DFT results

| Compound | System | Theory | Remark | Initial-state In 1s binding-energy shift (relative to its element's mean in the defect-free film) [eV] | Initial-state In 1s binding-energy shift (relative to the same atom without the defect) [eV] |
|---|---|---|---|---|---|
| amorphous InGaZnO4 (cooled at 3 K/ps) | In atom (bonded to 6 O; 3.88 Å from the defect) at an O vacancy (charge 0; the missing O was bonded to 1 In, 1 Ga and 1 Zn; nearest metals Ga at 1.5 Å, Zn at 1.8 Å, In at 1.8 Å, In at 3.4 Å and Zn at 3.4 Å) | r²SCAN | not checked against measurements; a learned potential made the glass; with the core hole its sign may differ | -0.03 | 0.10 |